At the r2SCAN+D3(BJ)-ATM+SOC level, Hf3Nb5Ru4 (I4/mmm, No. 139) (under uniaxial strain of +2% in the [001] direction, other dimensions fixed) shows a mean density of states in a window of roughly ±0.4 eV centred on E_F of 0.701 states/eV per atom, a ΔE vs. the undeformed cell of 4.551 meV per atom and a uniaxial stress σ (positive in tension) of 4.312 GPa.